Mn2CoAl [F-43m], Cu substituting for Co, 25% Cu / DFT-HSE06 / computed gap between filled and empty levels: 0.000 eV / net spin moment of the cell: 34 μB / largest spin moment on one atom: 3.945 μB
ordered NbAs0.25P0.75 [#6], Ge incorporated on the As sublattice (Ge_As) (site 2 of 2), 1/4 substitution / AM05 / computed gap between filled and empty levels: 0.000 eV
scandium aluminum nitride Sc6AlN7 [#166] / LDA (VWN) / computed gap between filled and empty levels: 0.000 eV
FeOBr [P2/c], neutral Br vacancy, 24-atom cell / HSE12 / computed gap between filled and empty levels: 1.773 eV / net spin moment of the cell: 1 μB / largest spin moment on one atom: 4.069 μB
InGa2AlSb4 [I-42m], B substituting for Al, 1 in 5 / DFT (LDA) / computed gap between filled and empty levels: 0.000 eV
ordered InP0.5Sb0.5 [#6], Cd incorporated on the In sublattice (Cd_In) (site 4 of 6), 1/12 substitution / DFT-HSE06 / computed gap between filled and empty levels: 0.000 eV
In4Ga4As7Sb [Pm], neutral In vacancy (site 4 of 4), 32-atom cell / DFT-r2SCAN / computed gap between filled and empty levels: 0.000 eV
hexagonal BaTiO3 [#194], As incorporated on the O sublattice (As_O) (site 1 of 2), 1/18 substitution / optPBE-vdW / computed gap between filled and empty levels: 0.000 eV
Ga6P3As2Sb [#8], neutral As vacancy (V_As) (site 1 of 2), periodic cell with 36 atoms / DFT (LDA) / computed gap between filled and empty levels: 0.000 eV
ordered GaP0.5As0.25Sb0.25 [#17], Sn incorporated on the As sublattice (Sn_As), 1/4 substitution / DD-r2SCANH / computed gap between filled and empty levels: 0.000 eV
ordered In1.5Ga1.5BAs4 [#6], Si incorporated on the In sublattice (Si_In) (site 1 of 3), 1/6 substitution / DFT-HSE06 / computed gap between filled and empty levels: 0.000 eV
Pb6SeTe5 [Pmmm], P substituting for Te (site 3 of 3), 1 in 10 / r2SCAN+SOC / computed gap between filled and empty levels: 0.000 eV
CoGeTe [#61], neutral Te antisite on the Co site (Te_Co), periodic cell with 24 atoms / r2SCAN+rVV10 (remark: doubtful: the moment doesn't fit the electron count, so bands are partly filled on this k-mesh) / computed gap between filled and empty levels: 0.000 eV
In2Ga4P3Sb3 [#156], Al incorporated on the Ga sublattice (Al_Ga) (next to 3 P and 1 Sb), 6.25% Al doping / HSE12s+SOC / computed gap between filled and empty levels: 0.059 eV
ordered AlAs0.6Sb0.4 [#160], neutral As vacancy (V_As) (site 2 of 3), periodic cell with 40 atoms / DFT-HSE06 / computed gap between filled and empty levels: 0.000 eV
cadmium mercury telluride Cd5Hg2Te7 [#8], neutral Hg vacancy (V_Hg) (site 1 of 2), periodic cell with 42 atoms / vdW-DF-cx / computed gap between filled and empty levels: 0.000 eV